PBEsol ΔSCF on r²SCAN+rVV10 geometries run on hydroxylated (111)-oriented MgO slab with 13.1 bridged OH groups per nm², Mg atom (in C5H5MgO3; bonded to C, and to 3 O of the surface) of the adsorbed product of the step O-Mg(C5H5)* + O3 → O-Mg(C5H5O3)* (earlier: MgCp2 binds at O-H and loses Cp as CpH), surface concentration Γ = 1.09 nm⁻² (remark: not checked against measurements; the product may have lower forms) finished: Mg 2p3/2 binding-energy shift from the gas-phase MgCp2 reference (Mg bonded to 10 C) = -4.45 eV
PBEsol ΔSCF on r²SCAN+rVV10 geometries run on bare Cu(100), Mg atom (in C5H5Mg; bonded to 5 C, and to 4 Cu of the surface) of reacted MgCp2 (split into C5H5Mg (on Cu) and C5H5 (on Cu)), coverage 0.99 per nm² (remark: not checked against measurements; other products may be lower) finished: core-level Mg 2p3/2 binding-energy shift (relative to Mg bonded to 10 C in gaseous MgCp2, after adding the adsorbate-free surface's work function) = -2.06 eV
HSE06 ΔSCF on r²SCAN+rVV10 geometries run on clean anatase TiO₂(101), Mg atom (bonded to 2 C, and to 2 O of the surface) of intact adsorbed MgCp2, surface concentration Γ = 0.86 nm⁻² (remark: not checked against measurements; partly dissociated, with a bond stretched by over 18%) finished: Mg 2p3/2 binding-energy shift from the gas-phase MgCp2 reference (Mg bonded to 10 C) = -0.84 eV
PBEsol ΔSCF on r²SCAN+rVV10 geometries run on clean Mo(110), Mg atom (bonded to 4 C, and to 3 Mo of the surface) of intact adsorbed MgCp2, surface concentration Γ = 0.89 nm⁻² (remark: not checked against measurements; partly dissociated, with a bond stretched by over 18%) finished: core-level Mg 2p3/2 binding-energy shift (relative to Mg bonded to 10 C in gaseous MgCp2, after adding the adsorbate-free surface's work function) = -2.05 eV
PBEsol ΔSCF on r²SCAN+rVV10 geometries run on α-cristobalite SiO₂(101) slab with single (Q3) silanols at a coverage of 4.9 nm⁻², Mg atom (in C7H9MgO3; bonded to C, and to 3 O of the surface) of the adsorbed product of the step O-Mg(EtCp)* + O3 → O-Mg(EtCpO3)* (earlier: Mg(EtCp)2 binds at O-H and loses EtCp as EtCpH), surface concentration Γ = 0.61 nm⁻² (remark: not checked against measurements; the product may have lower forms) finished: core-level Mg 2p3/2 binding-energy shift (relative to Mg bonded to 10 C in gaseous Mg(EtCp)2) = -0.27 eV